Computed values

According to hybrid DFT (HSE06), Nb1 O8 Sr3 Ta1 in R3m (remark: doubtful: the cell and its end members may not have kept one structure) has a mixing energy relative to Sr₃Ta₂O₈ and Sr₃Nb₂O₈ in the R3̄m structure of 0.066 meV/atom.